Computed values

Q: What does HSE06 on r2SCAN+rVV10 geometries give for a freestanding ZrO2 membrane with (010) faces and 6 cation layers, derived from the monoclinic P21/c polymorph (with 1 × (3 O replaced by 2 N) on each face per 27 Å² cell) (remark: not checked against measurements; the k-mesh can miss a band edge)?
A: The electron affinity (from the bulk band edge, mean of both faces) is 1.48 eV.